Within r²SCAN+rVV10 with HSE06 band edges, a cubic CaSe(100)/cubic InP(100) junction is found to have a VBO (CaSe relative to InP) of -0.899 eV and a CBO (CaSe relative to InP) of 0.566 eV.
Within r²SCAN+rVV10 with HSE06 band edges, R-3m CdCN2(01-12) on Pm-3m SrMnO3(100) is found to have a VBO (CdCN2 relative to SrMnO3) of 0.549 eV and a CBO (CdCN2 relative to SrMnO3) of 2.20 eV.
Within r²SCAN+rVV10 with HSE06 band edges, F-43m YNiBi(110) on F-43m CdTe(110) is found to have a VBO (YNiBi relative to CdTe) of 1.41 eV and a CBO (YNiBi relative to CdTe) of 0.342 eV.
Within r²SCAN+rVV10 with HSE06 band edges, a tetragonal CuPN2(110)/monoclinic Ba2TiO4(001) junction is found to have a VBO (CuPN2 relative to Ba2TiO4) of 2.46 eV and a CBO (CuPN2 relative to Ba2TiO4) of -0.0115 eV.
P4/nmm BaHCl(001) on Pm-3m Ca3PN(100) was studied in r²SCAN+rVV10 with HSE06 band edges, where its VBO (BaHCl relative to Ca3PN) equals -2.97 eV and its CBO (BaHCl relative to Ca3PN) equals -0.158 eV.
an orthorhombic LaCrO3(110)/trigonal SiO2(10-10) junction was studied in r²SCAN+rVV10 with HSE06 band edges, where its VBO (LaCrO3 relative to SiO2) equals 2.80 eV and its CBO (LaCrO3 relative to SiO2) equals -0.661 eV.
Within r²SCAN+rVV10 with HSE06 band edges, Fm-3m MgO(100) on Fm-3m SrS(100) is found to have a VBO (MgO relative to SrS) of -1.09 eV and a CBO (MgO relative to SrS) of 2.19 eV.
a cubic ZnS(110)/cubic GaSb(110) junction was studied in r²SCAN+rVV10 with HSE06 band edges, where its VBO (ZnS relative to GaSb) equals -1.84 eV and its CBO (ZnS relative to GaSb) equals 0.948 eV.
a rhombohedral MgTiO3(01-12)/cubic CaF2(110) junction was studied in r²SCAN+rVV10 with HSE06 band edges, where its VBO (MgTiO3 relative to CaF2) equals 2.29 eV and its CBO (MgTiO3 relative to CaF2) equals -1.94 eV.
a cubic GaP(110)/orthorhombic SrBi2Ta2O9(100) junction, coincidence cell 2 was studied in r²SCAN+rVV10 with HSE06 band edges, where its VBO (GaP relative to SrBi2Ta2O9) equals 2.07 eV and its CBO (GaP relative to SrBi2Ta2O9) equals 0.550 eV.
Within r²SCAN+rVV10 with HSE06 band edges, P-3m1 La2O3(0001) on Fm-3m PbTe(100) is found to have a VBO (La2O3 relative to PbTe) of -2.24 eV and a CBO (La2O3 relative to PbTe) of 2.65 eV.
an orthorhombic CaNb2O6(100)/cubic ZnSe(110) junction was studied in r²SCAN+rVV10 with HSE06 band edges, where its VBO (CaNb2O6 relative to ZnSe) equals -1.89 eV and its CBO (CaNb2O6 relative to ZnSe) equals 1.05 eV.
Within r²SCAN+rVV10 with HSE06 band edges, a cubic KCl(100)/rhombohedral BaSiF6(10-10) junction is found to have a VBO (KCl relative to BaSiF6) of 3.08 eV and a CBO (KCl relative to BaSiF6) of -0.644 eV.
Within r²SCAN+rVV10 with HSE06 band edges, Fm-3m HfO2(110) on P-4m2 CdZnTe2(112) [zincblende (110)] is found to have a VBO (HfO2 relative to CdZnTe2) of -3.03 eV and a CBO (HfO2 relative to CdZnTe2) of 0.874 eV.
Within r²SCAN+rVV10 with HSE06 band edges, P41212 SiO2(101) on R-3 ZnPtF6(01-12) is found to have a VBO (SiO2 relative to ZnPtF6) of 0.110 eV and a CBO (SiO2 relative to ZnPtF6) of 3.40 eV.
F-43m InSb(111)A on Fm-3m Li2O(111) was studied in r²SCAN+rVV10 with HSE06 band edges, where its VBO (InSb relative to Li2O) equals 2.48 eV.